First-principles data

RuB₄ (space group Pmmn) / DFT (r2SCAN) / color coordinate L*: 72 / CIELAB a*: -3 / b* (CIELAB color): 2 / CIE 1976 a,b chroma: 4
HfZr5 (space group P-62m) / DFT (r2SCAN) / color coordinate L*: 83 / CIELAB a*: -2 / b* (CIELAB color): 2 / CIE 1976 a,b chroma: 3